Computed values

| crystal | space group | system | theory | result | experiment |
|---|---|---|---|---|---|
| orthorhombic GaAl3P2As2 | Amm2, no. 38 | - | HSE06 hybrid DFT | unit-cell edge length a 3.939 angstrom; b-axis length 7.876 angstrom; lattice parameter c 11.14 angstrom; ρ 3.483 g cm⁻³; ⟨d_NN⟩ 2.398 angstrom; mean bond length at the Ga site for 4-fold coordination 2.416 angstrom | - |
| TiNbTe | P4/nmm | - | r2SCAN+D3(BJ) | unit-cell edge length a 3.460 angstrom; lattice parameter c 10.51 angstrom; ρ 7.084 g cm⁻³; ⟨d_NN⟩ 2.825 angstrom; mean bond length at the Nb site for 14-fold coordination 3.069 angstrom | - |
| W9SnPt17 | Imm2 | - | r2SCAN meta-GGA | unit-cell edge length a 8.328 angstrom; b-axis length 11.98 angstrom; lattice parameter c 8.320 angstrom | - |
| triclinic W4MoGe5Si5 | P1, no. 1 | - | r2SCAN meta-GGA | unit-cell edge length a 4.622 angstrom; b-axis length 6.531 angstrom; lattice parameter c 8.003 angstrom | - |
| orthorhombic LaYO3 | Imma, no. 74 | - | r2SCAN meta-GGA | unit-cell edge length a 6.006 angstrom; b-axis length 8.672 angstrom; lattice parameter c 5.936 angstrom | - |
| hexagonal CaPdNi3B | P6/mmm, no. 191 | substitutional aluminum impurity at the boron site, 1/6 substitution | r2SCAN meta-GGA | unit-cell edge length a 5.074 angstrom; lattice parameter c 7.207 angstrom; average bond length at the dopant site (6 nearest neighbors) 2.238 angstrom; ΔV/V (per-atom volumes) 2.555 % | - |
| Sc4Rh2CoZn | R-3m | Ir substituting for Rh, 1 in 8 | r2SCAN meta-GGA | unit-cell edge length a 4.537 angstrom; lattice parameter c 22.36 angstrom; average bond length at the dopant site (14 nearest neighbors) 2.966 angstrom; ΔV/V (per-atom volumes) -0.026 % | - |
| cubic Nb3Ir | Pm-3n, no. 223 | substitutional rhenium impurity at the iridium site, 1/8 substitution | r2SCAN meta-GGA | unit-cell edge length a 5.152 angstrom; average bond length at the dopant site (12 nearest neighbors) 2.870 angstrom; ΔV/V (per-atom volumes) 0.127 % | - |
| L10 AuCu | P4/mmm | Hg substituting for Au, 1 in 16 | r2SCAN meta-GGA | unit-cell edge length a 2.913 angstrom; lattice parameter c 3.453 angstrom; average bond length at the dopant site (12 nearest neighbors) 2.792 angstrom; ΔV/V (per-atom volumes) 0.688 % | - |
| tetragonal Pb4SnS3Te2 | I4mm, no. 107 | - | r2SCAN meta-GGA | unit-cell edge length a 4.394 angstrom; lattice parameter c 31.35 angstrom; ρ 7.128 g cm⁻³; ⟨d_NN⟩ 2.884 angstrom; mean bond length at the S site for 6-fold coordination 3.064 angstrom | - |
| orthorhombic Ca2SnO4 | Pbam, no. 55 | substitutional tantalum impurity at the tin site, 1/4 substitution | r2SCAN meta-GGA | unit-cell edge length a 5.726 angstrom; b-axis length 9.700 angstrom; lattice parameter c 3.298 angstrom; average bond length at the dopant site (6 nearest neighbors) 2.025 angstrom; ΔV/V (per-atom volumes) 0.502 % | - |
| Zn2Si2Bi3Sb | P1 | - | DFT (PBEsol) | unit-cell edge length a 6.178 angstrom; b-axis length 6.222 angstrom; lattice parameter c 7.484 angstrom; ρ 6.641 g cm⁻³; ⟨d_NN⟩ 2.634 angstrom; mean bond length at the Sb site for 4-fold coordination 2.604 angstrom | - |
| orthorhombic NbIr | Pmma, no. 51 | substitutional copper impurity at the niobium site (site 2 of 2), 1/12 substitution | r2SCAN meta-GGA | unit-cell edge length a 13.66 angstrom; b-axis length 2.852 angstrom; lattice parameter c 4.821 angstrom; average bond length at the dopant site (12 nearest neighbors) 2.781 angstrom; ΔV/V (per-atom volumes) -1.341 % | - |
| Sc4Ge2N | I4/mmm | - | r2SCAN meta-GGA | unit-cell edge length a 4.240 angstrom; lattice parameter c 14.23 angstrom; ρ 4.402 g cm⁻³; ⟨d_NN⟩ 2.369 angstrom; mean bond length at the Ge site for 9-fold coordination 2.945 angstrom | - |
| rhombohedral Pb3SnTe4 | R-3m, no. 166 | substitutional iodine impurity at the tellurium site (next to 3 Pb and 3 Sn), 1/16 substitution | r2SCAN meta-GGA | unit-cell edge length a 4.627 angstrom; average bond length at the dopant site (6 nearest neighbors) 3.383 angstrom; ΔV/V (per-atom volumes) 0.967 % | - |
| monoclinic InGa7As8 | Pm, no. 6 | - | r2SCAN meta-GGA | unit-cell edge length a 7.016 angstrom; b-axis length 4.045 angstrom; lattice parameter c 13.42 angstrom | - |
| orthorhombic Y6PtZn5 | Cmmm, no. 65 | - | r2SCAN meta-GGA | unit-cell edge length a 5.012 angstrom; b-axis length 15.04 angstrom; lattice parameter c 7.095 angstrom; ρ 6.554 g cm⁻³; ⟨d_NN⟩ 3.029 angstrom; separation of the closest pair of atoms 3.008 angstrom | - |
| tetragonal SrLa3Zn2 | P4/mmm, no. 123 | substitutional magnesium impurity at the zinc site, 1/8 substitution | r2SCAN meta-GGA | unit-cell edge length a 3.880 angstrom; lattice parameter c 13.35 angstrom; average bond length at the dopant site (13 nearest neighbors) 3.530 angstrom; ΔV/V (per-atom volumes) 1.098 % | - |
| TaSn2S3Se3 | P3m1 | Te substituting for Se (site 1 of 3), 1 in 12 | r2SCAN+D3(BJ) | unit-cell edge length a 3.653 angstrom; lattice parameter c 18.36 angstrom; average bond length at the dopant site (3 nearest neighbors) 2.834 angstrom; ΔV/V (per-atom volumes) 1.294 % | - |
| LaFeRuGe2 | I-4m2 | - | r2SCAN meta-GGA | unit-cell edge length a 4.217 angstrom; lattice parameter c 10.15 angstrom | - |
| orthorhombic BeSiN2 | Pna21 | Se substituting for Be, 6.25% Se | HSE06 hybrid DFT | unit-cell edge length a 5.005 angstrom; b-axis length 5.797 angstrom; lattice parameter c 4.701 angstrom; average bond length at the dopant site (4 nearest neighbors) 2.132 angstrom; ΔV/V (per-atom volumes) 2.958 % | - |
| CaMo2Ge2C | P4/mmm | B substituting for C, 1 in 4 | r2SCAN meta-GGA | unit-cell edge length a 4.219 angstrom; lattice parameter c 5.645 angstrom; average bond length at the dopant site (4 nearest neighbors) 2.175 angstrom; ΔV/V (per-atom volumes) 0.885 % | - |
| tetragonal Rh3Ni2 | I4/mmm, no. 139 | substitutional palladium impurity at the rhodium site (next to 4 Ni and 8 Rh), 1/15 substitution | r2SCAN meta-GGA | unit-cell edge length a 2.659 angstrom; lattice parameter c 17.72 angstrom; average bond length at the dopant site (12 nearest neighbors) 2.657 angstrom; ΔV/V (per-atom volumes) 0.337 % | - |
| HfPd3Te7Se | P3m1 | - | r2SCAN+rVV10 | unit-cell edge length a 3.988 angstrom; lattice parameter c 22.48 angstrom | - |
| InGa3TeSe3 | P3m1 | - | r2SCAN+D3(BJ) | unit-cell edge length a 3.901 angstrom; lattice parameter c 16.65 angstrom | - |
| monoclinic Sc2Ag3Ga2 | C2/m, no. 12 | - | r2SCAN meta-GGA | unit-cell edge length a 4.117 angstrom; b-axis length 19.01 angstrom; lattice parameter c 3.249 angstrom | - |
| Be2HgZn3Te6 | Cm | Cl substituting for Te (site 6 of 6), 1 in 18 | r2SCAN meta-GGA | unit-cell edge length a 16.12 angstrom; b-axis length 4.223 angstrom; lattice parameter c 10.12 angstrom; average bond length at the dopant site (4 nearest neighbors) 2.761 angstrom; ΔV/V (per-atom volumes) 0.432 % | - |
| orthorhombic La4P3F | Cmmm, no. 65 | - | r2SCAN meta-GGA | unit-cell edge length a 8.369 angstrom; b-axis length 11.76 angstrom; lattice parameter c 4.200 angstrom | - |
| Ba2Pd5B4 | C2/m | Cl substituting for B (9-fold site), 1 in 12 | r2SCAN meta-GGA | unit-cell edge length a 10.42 angstrom; b-axis length 5.610 angstrom; lattice parameter c 7.810 angstrom; average bond length at the dopant site (2 nearest neighbors) 2.375 angstrom; ΔV/V (per-atom volumes) 2.535 % | - |
| orthorhombic Sr2Rh4CuSb3 | C222, no. 21 | substitutional cobalt impurity at the rhodium site (site 1 of 3), 1/12 substitution | DFT (PBEsol) | unit-cell edge length a 6.115 angstrom; b-axis length 6.122 angstrom; lattice parameter c 10.84 angstrom; average bond length at the dopant site (4 nearest neighbors) 2.529 angstrom; ΔV/V (per-atom volumes) -0.526 % | - |
| hexagonal NaO | P63/mmc, no. 194 | - | HSE06 hybrid DFT | unit-cell edge length a 3.698 angstrom; lattice parameter c 8.386 angstrom; ρ 2.608 g cm⁻³; ⟨d_NN⟩ 1.954 angstrom; separation of the closest pair of atoms 1.515 angstrom | NaO (P-62m): density = 2.61 g/cm³ |
| FeZrAs2 | P4/nmm | - | r2SCAN meta-GGA | unit-cell edge length a 3.842 angstrom; lattice parameter c 8.787 angstrom | - |